DFT results

* Zn2CaP2 (No. 164): HSE calculated lowest direct bandgap 1.945 eV
* BN (Fmm2), +5.4% shear strain between [001] and [010]: BEEF-vdW (remark: doubtful: it relaxed to a cell whose proportions differ from the given one's by over 8%) strain energy per atom -0.100 meV atom⁻¹, τ_shear -0.055 GPa
* Zn2MgSe3 (No. 186): GGA-PBEsol V/N 23.6 Å3/atom
* ZnAg2SiTe4 (No. 82): GGA-PBEsol second-order elastic constant C33 62.41 GPa, second-order elastic constant C44 24.46 GPa, ω_max(Γ) of the simulation cell 331.3 1/cm, polycrystalline Poisson's ratio ν (Hill average) 0.341, isotropic aggregate VP 3.569 km s⁻¹, transverse sound velocity vt of the polycrystalline aggregate 1.752 km s⁻¹